Q: What does PBEsol give for TaLi2SbO6 in R3?
A: The hole effective mass mh* harmonically averaged over directions is 2.166 m_0, the Hill-averaged shear modulus GH is 104.7 GPa, the E_Hill is 252.6 GPa, the elastic tensor component C11 is 260.8 GPa and the elastic tensor component C12 is 49.23 GPa.

Task: estimate the PBE result for niobium oxide arsenate (NbAsO5) in P4/nmm (ε_[110] = -1%, uniaxial) (remark: doubtful).
Answer: hole effective mass mh* harmonically averaged over directions 2.101 m_0

Q: What does r2SCAN+rVV10 give for hexagonal boron nitride (ε_biax = -4.5% in the (0001) plane) (remark: doubtful)?
A: The hole effective mass mh* harmonically averaged over directions is 0.941 m_0.

Task: estimate the PBE result for ordered In0.5Al1.5O3 in R-3 (remark: doubtful).
Answer: hole effective mass mh* harmonically averaged over directions 2.038 m_0

Q: What does revPBE give for ordered ScIn0.5Ga0.5O3 in R3 (ε = -3% along [0001], all other strain components zero)?
A: The hole effective mass mh* harmonically averaged over directions is 1.477 m_0.

Q: What does PBEsol+D3 give for MgCl2 in P42/mnm (+1% biaxial strain in the (001) plane)?
A: The hole effective mass mh* harmonically averaged over directions is 1.431 m_0, the E_strain is 0.855 meV atom⁻¹ and the ⟨σ∥⟩ (tension positive) is 0.723 GPa.

Q: What does GFN1-xTB (tight binding) give for ordered W0.5Mo0.5S2 in P-6m2 (ε_[11-20] = -2%, uniaxial) (remark: doubtful: it relaxed to a cell whose proportions differ from the given one's by over 8%)?
A: The hole effective mass mh* harmonically averaged over directions is 0.765 m_0, the E_strain is 3.845 meV atom⁻¹ and the σ (uniaxial, tension positive) is -3.639 GPa.

Task: estimate the PBEsol result for ordered In0.375Al0.625N in P3m1 (+2.25% [1-100]/[0001] shear strain).
Answer: hole effective mass mh* harmonically averaged over directions 0.596 m_0, E_strain 1.294 meV atom⁻¹ and tangential stress 1.499 GPa

Q: What does PBEsol+U give for InPb2SbO6 in P4/mmm (remark: doubtful)?
A: The hole effective mass mh* harmonically averaged over directions is 0.687 m_0.

Task: estimate the r2SCAN result for ordered Ba0.5Sr0.5HfO3 in Imm2 (+1.12% [100]/[010] shear strain) (remark: doubtful).
Answer: hole effective mass mh* harmonically averaged over directions 2.042 m_0

Q: What does PBE give for ordered Si0.5Ge2.5P4 in Cc (remark: doubtful: the gap is so narrow that the bands may be inverted)?
A: The hole effective mass mh* harmonically averaged over directions is 0.533 m_0.

Q: What does PBEsol give for ordered ZnS0.1Se0.8Te0.1 in Cm (ε_biax = -2% in the (001) plane) (remark: doubtful)?
A: The hole effective mass mh* harmonically averaged over directions is 0.268 m_0.

Task: estimate the PBE result for Si2CO6 in C2 (ε_[010] = +2%, uniaxial).
Answer: hole effective mass mh* harmonically averaged over directions 2.646 m_0, E_strain 1.513 meV atom⁻¹ and σ (uniaxial, tension positive) 2.620 GPa

Q: What does PBE give for GaAlMg3O6 in R3m (remark: doubtful)?
A: The hole effective mass mh* harmonically averaged over directions is 3.785 m_0.

Q: What does rev-vdW-DF2 give for Sb2O3 in Fd-3m?
A: The hole effective mass mh* harmonically averaged over directions is 2.237 m_0.

Q: What does r2SCAN give for niobia (Nb2O5) in Pbam (ε_[010] = +0.5%, uniaxial) (remark: doubtful)?
A: The hole effective mass mh* harmonically averaged over directions is 3.920 m_0.

Q: What does PBEsol give for a two-dimensional (2D) nanosheet of ZrHf2S3Se3 (uniaxial strain εxx = +1%, x ∥ shortest lattice vector)?
A: The hole effective mass mh* harmonically averaged over directions is 0.194 m_0, the E_strain is 0.834 meV atom⁻¹ and the in-plane uniaxial stress (+ tensile, − compressive) is 0.728 N/m.

Q: What does PBEsol give for CsMgCl3 in R-3m?
A: The hole effective mass mh* harmonically averaged over directions is 1.621 m_0.

Task: estimate the BLYP result for ordered Zr0.5Ti0.5O2 in P2/c (ε_biax = +2% in the (010) plane) (remark: doubtful).
Answer: hole effective mass mh* harmonically averaged over directions 1.780 m_0

Q: What does mBJ give for AlNbO4 in P-4m2 (at 2 GPa) (remark: doubtful)?
A: The hole effective mass mh* harmonically averaged over directions is 1.212 m_0.

Task: estimate the PBE+D3 result for GaAl3N4 in P-43m (+1.6% biaxial strain in the (001) plane, other dimensions held).
Answer: hole effective mass mh* harmonically averaged over directions 0.609 m_0

Q: What does GLLB-SC give for SnHfS2Se2 in P3m1?
A: The hole effective mass mh* harmonically averaged over directions is 0.420 m_0.

Q: What does PBE+D3 give for GeSi2N4 in Pm (ε_biax = -1% in the (100) plane)?
A: The hole effective mass mh* harmonically averaged over directions is 1.113 m_0.

Q: What does r2SCAN give for Zn3Cd3STe5 in P3m1?
A: The hole effective mass mh* harmonically averaged over directions is 0.287 m_0.